orthorhombic SrY2Se4 in Cmcm, no. 63
functional: r²SCAN+rVV10
stiffness coefficient c44: 24.7 GPa
stiffness coefficient c55: 25.5 GPa
stiffness coefficient c66: 43.8 GPa